DFT results

silver thiophosphate (space group I-42m) was studied in DFT-LDA, where its me* equals 0.20 m₀.
AsCa2Li2P (space group P-6m2) was studied in DFT-LDA, where its me* equals 0.48 m₀.